Calculated properties

PBEsol ΔSCF on r2SCAN+rVV10 geometries gives a Si atom (bonded to 3 C and Cl) of intact adsorbed SiMe3Cl on clean GaN(10-10) (surface coverage 1.01 nm⁻²) (remark: not checked against measurements; at best metastable, as a reacted form is lower) a ΔBE(Si 2p3/2) vs. Si bonded to 3 C and 1 Cl in Me3SiCl(g) of -0.20 eV.